crystal & symmetry & case & theory & remark & result \\
\hline
Sc$_3$Ru$_2$Co & P4/mmm, No. 123 & - & MACE-MPA-0 (machine-learned potential) & - & formation energy per atom -0.49 eV per atom \\
MgNbCo$_2$ & Fm$\bar{3}$m, No. 225 & - & r2SCAN meta-GGA & - & volume per atom 13.7 Å³ per atom \\
TiSnS$_4$ & I$\bar{4}$, No. 82 & superlattice with a 1 + 1 repeat & r2SCAN meta-GGA & - & reciprocal of the direction-averaged inverse hole effective mass 0.942 m_0 \\
BaPdRuGe$_2$ & I$\bar{4}$m2, No. 119 & - & DFT (PBEsol) & - & DOS near E$_F$ (about ±0.4 eV) 0.396 states/eV per atom \\
MoWAg2CuAl3 & P4mm & 1 + 1 superlattice & PET-MAD-S 1.6 (machine-learned potential) & - & incompressibility 152 GPa \\
V$_2$InC & P6$_3$/mmc, No. 194 & - & SCAN+rVV10 & - & DOS near E$_F$ (about ±0.4 eV) 0.663 states/eV per atom \\
SrCaNb$_2$O$_6$ & P4/mmm, No. 123 & superlattice with a 1 + 1 repeat & TPSS & - & DOS near E$_F$ (about ±0.4 eV) 0.252 states/eV per atom \\
Y$_6$Ga$_2$CN & P4/mmm, No. 123 & superlattice with a 2 + 2 repeat & PET-MAD-S 1.6 (machine-learned potential) & - & formation energy per atom -0.91 eV per atom \\
CaPbTl2Se2Br2 & R3m & 1 + 1 superlattice & r²SCAN+rVV10 & - & electron effective mass 0.53 m_0 \\
MgCd$_2$Ga & Cmcm, No. 63 & - & SG4 & - & DOS near E$_F$ (about ±0.4 eV) 0.325 states/eV per atom \\
ScZr$_3$P$_2$ & I4mm, No. 107 & - & PET-OMAD-S (machine-learned potential) & - & incompressibility 125 GPa \\
HfV$_2$P & Cmcm, No. 63 & - & r2SCAN meta-GGA & - & cell length a 3.351 Å; b lattice parameter 9.523 Å; unit cell dimension c 7.429 Å; ρ$_{calc}$ 8.723 g/cm3; average nearest-neighbor distance 2.452 Å; P–neighbour distance averaged over the 9 closest atoms 2.491 Å \\
Zr$_2$MnZn & P4/mmm, No. 123 & - & r2SCAN meta-GGA & - & reflectivity R(λ = 589 nm) 51.75 %; refractive index at a wavelength of 589 nm 3.875; optical constant k at λ = 589 nm 2.891; refractive index at a wavelength of 193 nm 1.167; optical constant k at λ = 193 nm 2.310 \\
Ni$_4$In$_3$Sn$_3$ & P2/m, No. 10 & superlattice with a 1 + 1 repeat & r2SCAN meta-GGA & - & DOS near E$_F$ (about ±0.4 eV) 0.389 states/eV per atom \\
MnFe3PdNi & Pm & - & HSE12 & - & theoretical E$_{gap}$ 0.00 eV \\
SrCaAg & Cmcm, No. 63 & - & MACE-MPA-0 (machine-learned potential) & - & incompressibility 20 GPa \\
W$_2$BC$_2$ & Imm2, No. 44 & - & r2SCAN meta-GGA & - & formation energy per atom 0.49 eV per atom \\
Ga2SeS & P63mc & - & MN12-SX & - & theoretical E$_{gap}$ 2.11 eV \\
VFeNi$_2$ & P4/mmm, No. 123 & - & DFT (PBEsol) & doubtful & volume per atom 10.8 Å³ per atom \\
Hg$_5$ZnSe$_2$Te$_4$ & P3m1, No. 156 & - & SCAN & doubtful: it includes the strain energy of another functional's geometry & formation energy per atom -0.22 eV per atom \\
ZrWSe4 & R3m & 2 + 2 superlattice & rVV10 & - & volume per atom 23.4 Å³ per atom \\
LaScPd$_2$In$_2$ & P$\bar{3}$m1, No. 164 & - & PET-OMAD-S (machine-learned potential) & - & modulus of rigidity (Hill average) 13.94 GPa; polycrystalline Young's modulus (Hill) 39.44 GPa; c$_{11}$ 135.5 GPa; c$_{12}$ 114.3 GPa; c$_{13}$ 53.50 GPa; c$_{33}$ 71.25 GPa \\
ZrTaV4 & Pmma & 2 + 2 superlattice & HSE06 hybrid DFT & - & volume per atom 15.6 Å³ per atom \\
ScTiAu2 & Pmm2 & 1 + 1 superlattice & HSE06 hybrid DFT & - & VRH Poisson's ratio 0.399; polycrystalline longitudinal sound velocity 3.716 km s⁻¹; v$_t$ (polycrystal) 1.523 km s⁻¹; elastic Debye temperature θ$_D$ 195.2 K \\